## TlPtH<sub>4</sub> (C2/c)
r²SCAN results
interband contribution to ε<sub>2</sub> at 3 eV: 4.5
interband contribution to ε<sub>2</sub> at 5 eV: 5.6

## Sc4Pt3Cu (R-3m)
r²SCAN results
shear modulus G: 46.2 GPa
elastic modulus: 124 GPa
transverse contraction ratio: 0.35
crystallographic density D<sub>x</sub>: 9.82 g/cc
B: 135 GPa
universal anisotropy index A^U: 0.17

## CdAu<sub>2</sub>Ca<sub>5</sub> (I4/mcm)
r²SCAN results
interband contribution to ε<sub>2</sub> at 3 eV: 1.5
interband contribution to ε<sub>2</sub> at 5 eV: 3.9

## KGe<sub>3</sub>TaO<sub>9</sub> (P-6c2)
r²SCAN shifted to the HSE06 gap results
ordinary refractive index at 589 nm: 1.72
index of refraction along c at a wavelength of 589 nm: 1.75

## LaN<sub>3</sub>O<sub>9</sub> (P2<sub>1</sub>/c)
r²SCAN + SOC results
valence-band spin splitting: 0.00 meV
linear spin-splitting coefficient for holes: 0.00 eV Å
conduction band spin-splitting energy: 0.00 meV
k-linear conduction-band spin-splitting coefficient: 0.00 eV Å

## GeSi<sub>64</sub> (P-43m)
r²SCAN results
V<sub>zz</sub> at the Ge nucleus: 0.00 ×10²¹ V/m²

## Cr<sub>6</sub>C<sub>2</sub>N (P-31m)
r²SCAN results
V<sub>zz</sub> at the N nucleus: -0.55 ×10²¹ V/m²
η<sub>Q</sub>(N): 0.58
magnitude of C<sub>Q</sub>(N): 0.272 MHz
position of the highest-frequency peak in the nitrogen NQR spectrum: 0.243 MHz

## In<sub>5</sub>AgHf<sub>4</sub> (P4/mmm)
r²SCAN results
mean Bader effective charge Q<sub>B</sub> of Hf: 0.79 e
mean Bader effective charge Q<sub>B</sub> of Ag: -0.28 e
mean Bader effective charge Q<sub>B</sub> of In: -0.58 e

## ScRhPdAl (F-43m)
r²SCAN results
real part of the dielectric function at 633 nm: -3.9
ε″(633 nm): 9.1

## SnHgK<sub>2</sub>Se<sub>4</sub> (I-42m)
r²SCAN+rVV10 shifted to the HSE06 gap results
refractive index in the long-wavelength limit: 2.49
optical permittivity ε<sub>opt</sub>: 6.22
589 nm refractive index: 2.76
birefringence in the long-wavelength limit: 0.291
double refraction for 589 nm light: 0.349
energy at which direct absorption first reaches 1 per micrometre: 2.51 eV

## Ag<sub>3</sub>CsCl<sub>4</sub> (Cmmm)
r²SCAN + SOC results
valence-band spin splitting: 0.00 meV
linear spin-splitting coefficient for holes: 0.00 eV Å
conduction band spin-splitting energy: 0.00 meV
k-linear conduction-band spin-splitting coefficient: 0.00 eV Å

## W<sub>2</sub>VTa (Fm-3m)
r²SCAN results
absorption cross section per unit volume of a small sphere in water from 400 to 700 nm: 12 μm²/μm³
absorption cross section per unit volume of a small sphere in water from 700 to 1350 nm: 4.9 μm²/μm³

## MnF<sub>5</sub> (Pbcm)
r²SCAN+U+rVV10 results
mean atoms-in-molecules (AIM) basin volume for Mn: 5.9 Å^3
mean atoms-in-molecules (AIM) basin volume for F: 13.5 Å^3

## LaK<sub>3</sub>Sb<sub>2</sub>O<sub>6</sub> (P-3m1)
r²SCAN results
mean atoms-in-molecules (AIM) basin volume for K: 20.2 Å^3
mean atoms-in-molecules (AIM) basin volume for La: 18.4 Å^3
mean atoms-in-molecules (AIM) basin volume for Sb: 27.1 Å^3
mean atoms-in-molecules (AIM) basin volume for O: 17.8 Å^3

## Sn<sub>2</sub>WTi<sub>8</sub> (Immm)
r²SCAN results
product of resistivity and electron mean free path along the least favourable axis: 59.4 ×10⁻¹⁶ Ω m²

## V3WO4(PO4)4 (P2)
HSE results
highest V on-site moment magnitude within atom-centered spheres: 0.39 μ_B